formula  symmetry  method  result
Hg<sub>2</sub>LiNa  No. 63  DFT (PBEsol)  temperature coefficient of the phonon-limited resistivity at 300 K 0.34 % per K
SnY<sub>3</sub>C  No. 221  DFT (PBEsol)  temperature coefficient of the phonon-limited resistivity at 300 K 0.38 % per K; phonon-limited mass resistivity at 300 K 161.3 μΩ cm g/cm³
RhTh<sub>2</sub>Si<sub>3</sub>  No. 44  DFT (PBEsol)  temperature coefficient of the phonon-limited resistivity at 300 K 0.37 % per K
SrN2  I4/mmm  DFT (PBEsol)  temperature coefficient of the phonon-limited resistivity at 300 K 0.40 % per K; phonon-limited mass resistivity at 300 K 54.8 μΩ cm g/cm³
H-phase Ti<sub>2</sub>CS  -  DFT (PBEsol)  temperature coefficient of the phonon-limited resistivity at 300 K 0.48 % per K
Pd5SiBi  P4/mmm  DFT (PBEsol)  temperature coefficient of the phonon-limited resistivity at 300 K 0.35 % per K
GaIrLi<sub>2</sub>  No. 216  DFT (PBEsol)  temperature coefficient of the phonon-limited resistivity at 300 K 0.38 % per K
TiV3C2As2  P3m1  DFT (PBEsol)  temperature coefficient of the phonon-limited resistivity at 300 K 0.44 % per K
ThSi2-type YSi<sub>2</sub>  No. 141  DFT (PBEsol)  temperature coefficient of the phonon-limited resistivity at 300 K 0.37 % per K
Zr<sub>4</sub>MgC<sub>3</sub>  No. 166  DFT (PBEsol)  temperature coefficient of the phonon-limited resistivity at 300 K 0.45 % per K
NaBi  P4/mmm  DFT (PBEsol)  temperature coefficient of the phonon-limited resistivity at 300 K 0.34 % per K
InReZr<sub>2</sub>  No. 123  DFT (PBEsol)  temperature coefficient of the phonon-limited resistivity at 300 K 0.36 % per K
AuTh<sub>2</sub>  No. 140  DFT (PBEsol)  temperature coefficient of the phonon-limited resistivity at 300 K 0.34 % per K
RhMg<sub>2</sub>  No. 139  DFT (PBEsol)  temperature coefficient of the phonon-limited resistivity at 300 K 0.37 % per K
Pd<sub>2</sub>ThGe<sub>2</sub>  No. 139  DFT (PBEsol)  temperature coefficient of the phonon-limited resistivity at 300 K 0.35 % per K
Be<sub>5</sub>Pd  No. 216  DFT (PBEsol)  temperature coefficient of the phonon-limited resistivity at 300 K 0.48 % per K